{"compound": "Sc₂PdCu", "space_group": "Fm-3m", "method": "MS-PBEl", "mean density of states in a window of roughly ±0.4 eV centred on EF [states/eV per atom]": 0.657}
{"compound": "ruthenium trioxide (RuO₃)", "space_group": "P6₃22", "method": "DFT (r2SCAN)", "mean density of states in a window of roughly ±0.4 eV centred on EF [states/eV per atom]": 0.434}
{"compound": "RhAsTe", "space_group": "P2₁/c", "system": "(010) surface, 12.3 Å thin film", "method": "hybrid DFT (HSE06)", "calculated direct band gap [eV]": 0.483}
{"compound": "Al2TaNbO8", "space_group": "C2", "system": "neutral Al vacancy (site 1 of 2), 24-atom cell, from the pure elements", "method": "DFT (r2SCAN)", "energy of formation [eV]": 12.61}
{"compound": "Na₂Li₂NpO₅", "space_group": "Cm", "system": "platinum on the sodium site (site 1 of 2), on 1 of 8 sublattice sites", "method": "DFT (PBEsol)", "total spin magnetic moment of the cell [μ_B]": 5, "highest spin magnetic moment among all atomic sites [μ_B]": 1.143}
{"compound": "TaMo4Si3", "space_group": "C2/c", "method": "r²SCAN+SOC", "mean density of states in a window of roughly ±0.4 eV centred on EF [states/eV per atom]": 0.596}
{"compound": "Hg3Zn4Te7", "space_group": "Cm", "system": "Cu substituting for Zn (site 4 of 4), 1 in 12", "method": "r²SCAN+D4", "ΔE_sub [eV]": 1.12}
{"compound": "Ti3NTe", "space_group": "Cmcm", "system": "neutral Ti vacancy (site 1 of 2), 30-atom cell, from the pure elements", "method": "optPBE-vdW", "remark": "doubtful: it includes the strain energy of another functional's geometry", "energy of formation [eV]": 2.03}
{"compound": "cubic perovskite BaFeO₃", "method": "HSE12s", "highest spin magnetic moment among all atomic sites [μ_B]": 3.982}
{"compound": "C38-type manganese aluminum germanide", "method": "DFT (r2SCAN)", "mean density of states in a window of roughly ±0.4 eV centred on EF [states/eV per atom]": 0.344, "spin polarisation in the vicinity of the Fermi level [%]": 32.52, "highest spin magnetic moment among all atomic sites [μ_B]": 2.604, "measured": "ordered moment = 1.7 μB (Cu2Sb type, for Mn, M(I) site)"}
{"compound": "Zn2Ge3O8", "system": "(100) film, about 10 Å thick (on the ordered crystal's own axes)", "method": "HSE12s", "CBM depth below vacuum [eV]": 3.13}
{"compound": "Au₃In", "space_group": "Pm-3m", "system": "neutral indium on the gold site, gold-rich, 32 atoms/cell", "method": "OFR2", "remark": "doubtful: it includes the strain energy of another functional's geometry", "energy of formation [eV]": 0.49}
{"compound": "YBiMo₂N₆", "space_group": "C2/c", "method": "DFT (PBEsol)", "directionally averaged hole effective mass (harmonic mean) [m₀]": 0.864, "optical transition energy (median) [eV]": 4.258, "mixing enthalpy with respect to C2/c YMoN₃ and C2/c BiMoN₃ [meV per atom]": -7.881}
{"compound": "Au₅Cu", "space_group": "P-62m", "method": "HSEsol", "mean density of states in a window of roughly ±0.4 eV centred on EF [states/eV per atom]": 0.276}
{"compound": "BaAgInP2", "space_group": "C2/m", "method": "hybrid DFT (HSE06)", "min. internuclear distance [angstrom]": 2.524}
{"compound": "4Hb-tantalum disulfide", "system": "nitrogen on the sulfur site (site 1 of 2), on 1 of 24 sublattice sites", "method": "OFR2", "mean density of states in a window of roughly ±0.4 eV centred on EF [states/eV per atom]": 0.529}